amorphous In-Ga oxide (In:Ga = 3:1), O atom (bonded to 3 In and 1 Ga; 3.27 Å from the defect) at an O vacancy holding one H (charge -1; as H on metal; the missing O was bonded to 4 In; nearest metals In at 1.7 Å, In at 2.3 Å, In at 2.4 Å, In at 2.7 Å and In at 3.2 Å) / HSE06 on r2SCAN geometries (remark: such values missed their lab check; a learned potential made the glass; it may ionize in a larger cell; metals trap two of the electrons, and in HSE06 such forms are almost never as stable as charge +1) / nuclear quadrupole coupling constant C_Q of ¹⁷O: -3.44 MHz
O vacancy with added SH near the interface of amorphous SiO$_2$ on amorphous InGaZnO$_4$, 0.8 Å into the amorphous InGaZnO4 from interface 1 / HSE06 hybrid DFT (remark: one site in one model; the passivant doesn't stay bonded at the defect; includes a wider rearrangement of the stack; an unsure charge correction; this method missed its lab check) / (+6/+5) charge transition level above the a-InGaZnO$_4$ VBM: 1.28 eV
pristine TiN(100), one impact of a neutral 50 eV Ar atom, incident at 75° from the normal, on a line that passes 1.63 Å from N at the top and 1.45 Å from Ti 0.2 Å below the top, slab at 0 K, depths below the host's highest atom, negative above it / r2SCAN molecular dynamics (remark: one trajectory, not a mean) / kinetic energy of the impinging particle at a simulation time of 152 fs: 45.46 eV
Al2SbAs in P-4m2, interstitial Ti, an ordered alloy / HSE06 hybrid DFT (remark: a lower state may be missing; this method missed its lab check on levels) / 0–0 transition energy for electron capture starting from charge state +2: 0.83 eV / E$_{rel}$ (e⁻ capture at q = +2): 0.12 eV / mean phonon energy of the q → q − 1 electron-capture transition with q = +2: 35 meV / lower bound on the Huang–Rhys factor S for electron capture in charge state +2: 3.4 / classical barrier for nonradiative electron capture in the +2 charge state: 1.07 eV / photoluminescence peak energy for radiative recombination of a conduction-band electron with the defect in charge state +2: 0.71 eV
amorphous Zn2SiO4, reaction Zn-O + HF → Zn-F + H-O of one molecule with one Zn-O bond, mean over 3 typical bonds / PBE0-D3(BJ) on r2SCAN+rVV10 geometries (remark: the same calculation in r2SCAN+rVV10 missed its lab check on reaction energies; a learned potential made the glass; the search is unsure in glasses with a metal; many such bonds gave no path; at some sites the attacked bond doesn't fully break) / energy of reaction from the separated gas molecule and glass, negative when energetically favored: 0.66 eV
otherwise H-passivated (111) surface of Si, band of the antisymmetric deformation of BH3 bonded to Si (the higher in wavenumber of 2 such; one mode per cell) at the reacting site after the step B2H6(g) → BH3* + BH3(g) (at two neighbouring top atoms (bare Si and bare Si)), 1.2 nm² cell / rev-vdW-DF2 (remark: the product may have lower forms) / harmonic vibrational frequency: 1084 cm^-1
gas-phase protolysis TaH(NH2)2Cp2 + NH3 → Ta(NH2)3Cp2 + H2 / PW6B95-D3(BJ)//ωB97X-D3(BJ) (remark: the same calculation in ωB97M-V missed its lab check on transition metals' reaction enthalpies) / enthalpy change of the reaction at 298 K: 1.7 kJ mol⁻¹
B on 1L 1T-SnS$_2$ (one adsorbed atom) / rev-vdW-DF2 (remark: the same calculation in r2SCAN+rVV10 missed its lab check on barriers) / hopping barrier along the easiest diffusion direction: 1.777 eV